{"formula": "intermetallic TiZnAl", "sg": "P-6m2, No. 187", "case": "using the TiZnGa cell parameters", "xc": "optPBE-vdW", "near-Fermi-level density of states (DOS, window half-width ≈ 0.2 eV) [states/eV per atom]": 0.487, "mean carrier speed at the Fermi energy [10⁵ m/s]": 3.365, "free-carrier plasma energy averaged over all directions [eV]": 3.189, "free-carrier plasma energy in the ab plane [eV]": 2.044, "c-axis Drude plasma frequency [eV]": 4.707, "direction-averaged ρλ [10⁻¹⁶ Ω m²]": 18.33}
{"formula": "CsSrH2F", "sg": "P4/mmm, No. 123", "case": "+1% biaxial strain parallel to (001)", "xc": "DFT (r2SCAN)", "lattice strain perpendicular to the (001) planes [%]": -0.263}
{"formula": "ordered Cd2BeS0.5Te2.5", "sg": "P3m1, No. 156", "xc": "r2SCAN-L", "directionally averaged hole effective mass (harmonic mean) [m0]": 0.315}
{"formula": "spinel CdIn2O4", "sg": "Fd-3m", "case": "+1.2% biaxial strain in the (111) plane", "xc": "MACE-MPA-0 (machine-learned potential)", "lowest Γ-point phonon frequency excluding acoustic modes (imaginary reported as negative) [cm-1]": 77.58}